DFT results

Q: What does r2SCAN+rVV10 give for a (001)-oriented surface of ordered Hg0.75Zn0.25Te (I-42m)?
A: The ionization potential (IP) is 5.3 eV.

Q: What does r2SCAN meta-GGA give for Ba2CuTe3 (P-4m2)?
A: The computed band gap is 0.0 eV.